First-principles data

TASK on r²SCAN geometries gives Bi-substituted 3C-SiC (F-43m) at a doping level of 1.8×10²¹ atoms/cm³ (3.7% of C lattice positions) (periodically repeated neutral dopants, lattice constants fixed at the undoped r2SCAN values, no SOC) (remark: not checked against measurements) a band velocity relative to the undoped band's (corrected for the array's band folding, at the Fermi surface) of 1.03, a spectral weight kept by the unfolded band (at the Fermi surface) of 71 %, a share of the band on Bi (at the Fermi surface) of 5.1 % and a share of the band on the replaced atom before doping (at the Fermi surface) of 1.1 %.
optB88-vdW//r²SCAN+rVV10 predicts that the reaction GeH4 → GeH3* + H* (opening one of the surface's Si-Si bonds) on Si(110) covered by a monolayer of hydrogen (one atom bound to each uppermost Si) (surface cell area 1.25 nm²) (remark: not checked against measurements) has a reaction energy (from the separated reactants to the adsorbed products) of 0.70 eV.
DFT (r2SCAN) gives Sr-doped antipolar orthorhombic Pbca Hf0.5Zr0.5O2 with 3.12% Sr on the cation sites and 1.56% charge-compensating O vacancies on the O sites (σ = 0, single SQS configuration, Zr16Hf15SrO63) (remark: not checked against measurements) a shortest edge of the pseudocubic cell of 5.033 Å, a middle edge of the pseudocubic cell of 5.110 Å and a longest edge of the pseudocubic cell of 5.266 Å.
r²SCAN+rVV10 predicts that the reaction CH3Cl(g) → CH3* + Cl* (dissociative adsorption; CH3 goes to the Si atom and Cl to the C atom) at an atom of a step's edge and the lower terrace's nearest (bare Si and bare C) on otherwise H-covered 4H-SiC(000-1) with bilayer steps (2.62 nm² cell) has a C-Si distance at the transition state (a bond that the reaction forms) of 2.66 Å, a Cl-C distance at the transition state (a bond that the reaction forms) of 2.28 Å, a C-Cl distance at the transition state (a bond that the reaction breaks) of 2.39 Å and a lower bound on the transition state's imaginary frequency of 270 cm-1.
r²SCAN+rVV10 predicts that antipolar orthorhombic (Pbca) ZrO2 with Al on 6.25% of the cation sites and compensating vacancies on 1.56% of the O sites (clamped to the polar phase's (001) plane at +3% biaxial strain, in its own lowest orientation, one quasi-random Zr30Al2O63 cell) (remark: not checked against measurements) has an energy relative to the monoclinic film of 91.6 meV per formula unit.
hybrid DFT (HSE06) predicts that Ga_{Si} in quartz (SiO2) (#154) (charge 0, spin 1/2, about C1 symmetry, nucleus: O with 2 Si at 1.59 to 1.63 Å, 2.54 Å from the atom with the most spin) (remark: HSE06, which gave the structure, may spread the hole too far) has a principal ¹⁷O hyperfine value (smallest in size) of 10.1 MHz, a principal ¹⁷O hyperfine value (middle in size) of 10.3 MHz, a principal ¹⁷O hyperfine value (largest in size) of -31.9 MHz and a core-polarization part of the isotropic ¹⁷O hyperfine coupling of 11.6 MHz.
hybrid DFT (HSE06) predicts that wurtzite Ga0.75Sc0.25N doped with O (12.5% of anion sites), charge-compensated by cation vacancies (4.17% of cation sites) (σ = 0, single SQS configuration, Ga34Sc12N42O6) (remark: this method missed its lab check) has a calculated band gap (counting any defect levels) of 3.3 eV.
r²SCAN on r²SCAN+rVV10 geometries gives a surface O atom (bonded to C of the adsorbate; 3.5 Å above the adsorbate-free surface's top heavy atom) beside reacted CF2 (split into CO (with O from the slab, on Mg) and 2 × F (on Mg)) on bare MgO(100) (coverage 0.71 per nm²) (remark: other products may be lower) a Bader charge of O (ground state) of -1.15 e.